rSCAN predicts that rock-salt TaC has a theoretical VBM–CBM gap of 0.0 eV.
rMS-RPBEl gives r-TiAl2 (+1.5% (001) biaxial strain, out-of-plane dimension fixed) a density of states within about 0.4 eV of the Fermi energy of 0.445 states/eV per atom.
r2SCAN meta-GGA predicts that Sc5TiZn6 (Immm, #71) has a magnetic moment per atom of 0.1 μB/atom.
SevenNet-0 (machine-learned potential) predicts that SrPbCu4O6 (C2/m) has an atomic volume of 14 Å^3/atom.
r2SCAN meta-GGA predicts that CsPbI3 (Cmcm, #63) (remark: doubtful) has a harmonic average of the effective mass of holes over crystal directions of 0.592 m₀.
HISS predicts that In3As2Sb (Immm, #71) (+3% equibiaxial strain in (001)) has a density of states within about 0.2 eV of the Fermi energy of 0.484 states/eV per atom, a strain energy of 12.79 meV/atom and an average in-plane stress (tensile positive) of 2.376 GPa.
HISS gives Ag2Au6BiSb (C2, #5) a density of states within about 0.2 eV of the Fermi energy of 0.283 states/eV per atom.
SCAN predicts that Co4CuSe8 (F-43m, #216) (remark: doubtful: it includes the strain energy of another functional's geometry) has a ΔHf of -0.4 eV per atom.